{"compound": "a-InGaZnO (In:Ga:Zn = 2:3:1)", "system": "O atom (bonded to 2 Ga and 1 Zn at 1.80 to 2.37 Å), defect-free, melt-quenched sample 3", "method": "r2SCAN with semicore states", "remark": "such values missed their lab check; a learned potential made the glass; the sign means little, as η is near 1", "C_Q(¹⁷O) [MHz]": -3.58}
{"compound": "a-InGaZnO (In:Ga:Zn = 4:1:1)", "system": "O atom (bonded to 2 Ga and 1 Zn; to 2 Ga and 2 Zn without the defect; 3.95 Å from the defect) at interstitial H (charge -1; as a hydroxyl; nearest metals Ga at 2.5 Å, Ga at 2.5 Å, In at 2.6 Å, In at 2.7 Å and In at 2.8 Å)", "method": "HSE06 on r2SCAN geometries", "remark": "such values missed their lab check; a learned potential made the glass; the structure isn't a minimum in HSE06; metals trap two of the electrons, and in HSE06 such forms are almost never as stable as charge +1; the sign means little, as η is near 1", "C_Q(¹⁷O) [MHz]": -4.71}
{"compound": "amorphous ternary oxide containing gallium and zinc in a mole ratio of 1 to 2", "system": "O atom (bonded to 2 Ga and 2 Zn; 3.06 Å from the defect) at an O vacancy holding two H (charge +2; as one H on metal and a hydroxyl; the missing O was bonded to 4 Zn; nearest metals Zn at 1.8 Å, Zn at 1.9 Å, Zn at 2.1 Å, Zn at 2.4 Å and Zn at 3.4 Å)", "method": "HSE06 on r2SCAN geometries", "remark": "such values missed their lab check; a learned potential made the glass", "C_Q(¹⁷O) [MHz]": 2.11}
{"compound": "amorphous ternary oxide containing indium and zinc in a mole ratio of 1 to 5", "system": "O atom (bonded to 4 Zn; 3.91 Å from the defect) at an O vacancy with one H 2.3 Å away (charge -1; as H on metal; the missing O was bonded to 1 In and 4 Zn; the metals nearest to the vacant site are Zn at 1.5 Å, Zn at 1.7 Å, Zn at 2.0 Å, Zn at 2.4 Å and In at 2.4 Å)", "method": "HSE06 on r2SCAN geometries", "remark": "such values missed their lab check; a learned potential made the glass; it may ionize in a larger cell; metals trap two of the electrons, and in HSE06 such forms are almost never as stable as charge +1", "C_Q(¹⁷O) [MHz]": -2.06}
{"compound": "amorphous ternary oxide containing indium and gallium in a mole ratio of 1 to 5", "system": "O atom (bonded to 3 Ga; 3.70 Å from the defect) at an O vacancy with one H 2.9 Å away (charge -1; as H on metal; the missing O was bonded to 4 Ga; the metals nearest to the vacant site are Ga at 1.4 Å, Ga at 1.5 Å, Ga at 2.4 Å, Ga at 3.5 Å and Ga at 3.8 Å)", "method": "LAK on r2SCAN geometries", "remark": "such values missed their lab check; a learned potential made the glass; metals trap two of the electrons, and in HSE06 such forms are almost never as stable as charge +1", "C_Q(¹⁷O) [MHz]": 4.74}
{"compound": "amorphous In-Ga oxide (In:Ga = 1:2)", "system": "O atom (bonded to 1 In and 2 Ga at 1.85 to 2.15 Å), defect-free, quenched sample 5", "method": "LAK on r2SCAN geometries", "remark": "such values missed their lab check; a learned potential made the glass", "C_Q(¹⁷O) [MHz]": 5.17}
{"compound": "amorphous ternary oxide containing indium and zinc in a mole ratio of 1 to 2", "system": "O atom (bonded to 4 In; 3.30 Å from the defect) at an O vacancy (charge 0; the missing O was bonded to 1 In and 3 Zn; nearest metals Zn at 1.6 Å, In at 1.6 Å, Zn at 2.2 Å, Zn at 2.8 Å and In at 3.3 Å)", "method": "r2SCAN", "remark": "such values missed their lab check; a learned potential made the glass; it may ionize in a larger cell", "C_Q(¹⁷O) [MHz]": -1.59, "η (EFG)": 0.75}
{"compound": "amorphous ternary oxide containing gallium and zinc in a mole ratio of 5 to 1", "system": "O atom (bonded to 3 Ga; 3.76 Å from the defect) at interstitial H (charge +1; as a hydroxyl; nearest metals Ga at 2.4 Å, Ga at 2.5 Å, Ga at 2.5 Å, Zn at 3.0 Å and Ga at 3.1 Å)", "method": "LAK on r2SCAN geometries", "remark": "such values missed their lab check; a learned potential made the glass", "C_Q(¹⁷O) [MHz]": 5.83}
{"compound": "amorphous InGaZnO4 of low density (4.75 g/cm³)", "system": "O atom (bonded to 2 In, 1 Ga and 1 Zn; 3.10 Å from the defect) at an O vacancy with one H 4.1 Å away (charge +1; as H on metal; the missing O was bonded to 2 Ga and 1 Zn; the metals nearest to the vacant site are Zn at 2.0 Å, Ga at 2.5 Å, Ga at 3.3 Å, In at 3.6 Å and In at 3.7 Å)", "method": "r2SCAN", "remark": "such values missed their lab check; a learned potential made the glass; includes a lasting rearrangement of the glass; the sign means little, as η is near 1", "C_Q(¹⁷O) [MHz]": 3.32, "η (EFG)": 0.96}
{"compound": "a-InGaZnO (In:Ga:Zn = 1:4:1)", "system": "O atom (bonded to 2 Ga and 1 Zn at 1.85 to 1.99 Å), defect-free, melt-quenched sample 3", "method": "r2SCAN with semicore states", "remark": "such values missed their lab check; a learned potential made the glass", "C_Q(¹⁷O) [MHz]": 5.66}
{"compound": "amorphous ternary oxide containing indium and gallium in a mole ratio of 3 to 1", "system": "O atom (bonded to 1 In and 2 Ga; 3.85 Å from the defect) at an O vacancy (charge 0; the missing O was bonded to 3 In and 1 Ga; nearest metals Ga at 1.6 Å, In at 2.0 Å, In at 2.3 Å, In at 2.7 Å and Ga at 3.4 Å)", "method": "r2SCAN", "remark": "such values missed their lab check; a learned potential made the glass; it may ionize in a larger cell", "C_Q(¹⁷O) [MHz]": 4.43, "η (EFG)": 0.71}
{"compound": "amorphous ternary oxide containing gallium and zinc in a mole ratio of 2 to 1", "system": "O atom (bonded to 3 Ga; 3.17 Å from the defect) at an O vacancy (charge 0; the missing O was bonded to 2 Ga and 1 Zn; nearest metals Ga at 1.5 Å, Ga at 1.5 Å, Zn at 2.3 Å, Ga at 2.9 Å and Ga at 3.3 Å)", "method": "r2SCAN", "remark": "such values missed their lab check; a learned potential made the glass; the sign means little, as η is near 1", "C_Q(¹⁷O) [MHz]": -4.08, "η (EFG)": 0.95}